First-principles data

With HSE06, we obtain for trigonal Mg2Al2Se4S (P-3m1) a theoretical bandgap energy of 2.40 eV.

Calculations on monoclinic Cr3Nb5Se20 (Pm) with HSE06 yield a theoretical bandgap energy of 0.00 eV.

Calculations on tetragonal NaEuCu2F8 (I422) with HSE06 yield a theoretical bandgap energy of 4.10 eV.

Calculations on rhombohedral Tl4CePm3S8 (R-3m) with HSE06 (remark: 4f levels left out) yield a theoretical bandgap energy of 2.24 eV.

Calculations on monoclinic KSn2Se4 (Cm) with HSE06 yield a theoretical bandgap energy of 2.04 eV.

With HSE06, we obtain for orthorhombic Cu2GeSiTe4 (Fmm2) a theoretical bandgap energy of 0.12 eV.

With r²SCAN+rVV10, we obtain for monoclinic RbAlThSe4 (P2_1/m) a theoretical bandgap energy of 2.12 eV.

Calculations on CaCrSi2O6 (Pbca) with r²SCAN+U yield a theoretical bandgap energy of 2.60 eV.

Calculations on monoclinic Ba2AlMoO6 (C2/m) with HSE06 yield a theoretical bandgap energy of 1.57 eV.

Calculations on tetragonal sodium tetrafluoridobromate(III) (I4/mcm) with r²SCAN yield a theoretical bandgap energy of 3.55 eV.

With HSE06, we obtain for monoclinic Mg2MnTiN4 (P2/m) a theoretical bandgap energy of 1.54 eV.

Calculations on monoclinic K2TiSb2S6 (C2/m) with HSE06 yield a theoretical bandgap energy of 1.14 eV.

With HSE06, we obtain for Y6Si2TeS3 (C2/m) a theoretical bandgap energy of 0.00 eV.

With HSE06, we obtain for UB12H12 (P31c) a theoretical bandgap energy of 1.50 eV.

With r²SCAN, we obtain for MgWNi6 (P4/mmm) a theoretical bandgap energy of 0.00 eV.

With GW (G₀W₀@r²SCAN), we obtain for SrCaS2 (R-3m) a theoretical bandgap energy of 4.34 eV.